amorphous Ga-Zn-O with Ga:Zn = 2:1, 96 O atoms, defect-free, melt-quenched sample 5 by r2SCAN with semicore states (remark: such values missed their lab check; a learned potential made the glass) → mean abs(C_Q) of O-17 over all sites 4.63 MHz, average absolute ¹⁷O NQCC (C_Q) across the 76 sites bonded to 3 metal cations 5.07 MHz, average absolute ¹⁷O NQCC (C_Q) across the 20 sites bonded to 4 metal cations 2.95 MHz